{"compound": "amorphous In-Ga-Zn oxide (In:Ga:Zn = 4:2:3)", "system": "14 O atoms (those within 4 Å of the defect) at an O vacancy holding one H (charge -1; as H on metal; the missing O was bonded to 2 In and 2 Zn; nearest metals Zn at 1.8 Å, Zn at 1.9 Å, In at 2.1 Å, In at 2.5 Å and Zn at 3.6 Å)", "method": "r²SCAN", "remark": "not checked against measurements; a learned potential made the glass; it may ionize in a larger cell; metals trap two of the electrons, and in HSE06 such forms are almost never as stable as charge +1; without the cell's charged background, about 0.2 eV higher per unit of positive charge", "mean O 1s binding energy shift in the initial-state approximation, relative to the same atoms without the defect [eV]": 0.13}
{"compound": "reaction Mo(N(CH3)2)2* + H* → Mo(N(CH3)2)* + HN(CH3)2* on Mo/N-terminated β-Mo2N(001)", "method": "rev-vdW-DF2", "remark": "this method puts whole depositions too far uphill", "ΔE_rxn (species adsorbed separately) [eV]": 0.99}
{"compound": "CH2CHCH2* on Co/Si-terminated CoSi(100)", "system": "surface cell area 1.17 nm²", "method": "rev-vdW-DF2", "remark": "not checked against measurements", "mean reaction energy per adsorbate for forming the adlayer from CH4(g) and H2(g), at 6.8 nm⁻² [eV]": 3.08}
{"compound": "reaction Mo((CH3)3CN)2(N(CH3)2)2* → Mo((CH3)3CN)(N(CH3)2)2* + (CH3)3CN* on Mo(110) precovered with 4.6 O per nm²", "system": "surface cell area 1.75 nm²", "method": "rev-vdW-DF2", "remark": "this method missed its lab check on clean surfaces' barriers", "transition-state energy relative to the adsorbed reactant [eV]": 0.50, "E_a,app (from the gas-phase reactant) [eV]": -3.59, "change in transition-state energy from the clean surface, with both energies relative to the gas [eV]": 0.63}
{"compound": "surface formed by adsorbing HF on bare GaAs(110) at an areal density of 8.9 nm⁻²", "system": "removal of one surface atom as GaF(g), 1.35 nm² surface cell", "method": "RPBE//r2SCAN+rVV10", "remark": "not checked against measurements; an upper bound", "removal energy at the easiest site found, with any ligands taken from the surface [eV]": 1.79}
{"compound": "alpha-Al2O3", "space_group": "R-3c", "system": "interstitial nitrogen atom (N_i), ground-state configuration in each charge state", "method": "DD-r2SCAN", "remark": "the supercell may bias an open shell's anisotropy; not checked against measurements", "rate of change of formation energy with (001) in-plane biaxial tensile strain at charge 0 [meV/%]": -301, "lowest slope of formation energy vs. tensile strain among defect orientations, uniaxial stress along [100], charge 0 [meV/%]": -148, "highest slope of formation energy vs. tensile strain among defect orientations, uniaxial stress along [100], charge 0 [meV/%]": -40}
{"compound": "monoclinic HfO2", "space_group": "P21/c", "system": "In on Hf's site, net spin 1 μB at charge 0 and 0 μB at charge -1", "method": "HISS", "remark": "the same atoms are lower as another defect; this method missed its lab check", "(0/−) acceptor level above the valence band [eV]": 1.06, "(0/−) acceptor level below the conduction band [eV]": 5.52}
{"compound": "the Σ19 (532)[-111] symmetric tilt grain boundary in fcc Al", "method": "GGA-PBEsol", "remark": "not checked against measurements", "work of separation, W_sep [J/m2]": 1.72}
{"compound": "CH2NH2* → CH2NH* + H* on the Si-terminated CoSi2(111) surface", "method": "harmonic transition-state theory on rev-vdW-DF2", "remark": "this method missed its lab check on barriers", "log10 of the forward rate constant in s⁻¹ at 200 °C": 3.7, "log10 of the forward rate constant in s⁻¹ at 300 °C": 5.3, "log10 of the forward rate constant in s⁻¹ at 400 °C": 6.4, "log10 of the backward rate constant in site⁻¹ s⁻¹ at 300 °C and unit coverages": 1.1}
{"compound": "second transition state in the aqueous cleavage of the Si-Si bond of SiH(SiH3)2-SiH3 (a cluster model of silicon) by water (helped by H3PO4)", "system": "3 further explicit waters, etchant at 1 mol/L, associative path; at this point: Si-Si breaks and H transfer", "method": "ωB97M-V/SMD//B3LYP-D4", "Wiberg bond index (WBI) for the Si-Si bond to the departing group": 0.11, "q_IAO(central Si) [e]": 0.60, "IAO partial charge of the leaving silicon atom [e]": -0.16}
{"compound": "SiO2(101) (α-cristobalite, single SiOH: 4.9 nm⁻²)", "system": "C atom (in C16H41HfN4; bonded to 3 H and C; 3.0 Å above the adsorbate-free surface's top heavy atom; one of 7 alike) of reacted Hf(NEt2)4 (turned into C16H41HfN4 (with H from the slab, on O)), areal coverage of 0.61 per square nanometer", "method": "HSE06 ΔSCF on r2SCAN+rVV10 geometries", "remark": "its lab check passed, but had no case like this; other products may be lower", "BE(C 1s) relative to E_vac of the surface prior to adsorption (single-line experimental calibration) [eV]": 289.79}
{"compound": "amorphous In-Ga-Zn oxide (In:Ga:Zn = 5:1:6)", "system": "In atom (bonded to 5 O; 2.12 Å from the defect) at an O vacancy (charge +2; the missing O was bonded to 4 In; nearest metals In at 1.7 Å, In at 2.1 Å, In at 2.3 Å, In at 2.5 Å and Zn at 3.2 Å)", "method": "r²SCAN", "remark": "such values missed their lab check, which had only other elements; a learned potential made the glass; includes a lasting rearrangement of the glass", "¹¹⁵In nuclear quadrupole coupling constant (C_Q) [MHz]": 189, "quadrupole asymmetry parameter η": 0.12}